PBEsol predicts that Al diffusion along the Σ3(111)[1-10] symmetric tilt GB in fcc Rh (remark: the same calculation in r2SCAN missed its lab check) has an energy penalty for substitutional occupancy by Al relative to its most stable state there of 0.00 eV and a relative stability of the Al_Rh–V_Rh pair (energy above the most stable Al state there) of 1.76 eV. PBEsol predicts that Al diffusion along the [1-100] symmetric tilt boundary with a (11-24) boundary plane in hcp Ru (remark: the same calculation in r2SCAN missed its lab check) has an energy penalty for substitutional occupancy by Al relative to its most stable state there of 0.00 eV, a relative stability of the Al_Ru–V_Ru pair (energy above the most stable Al state there) of 1.36 eV and a ΔE of the Al interstitial or interstitialcy vs. the most stable Al configuration there of 0.52 eV.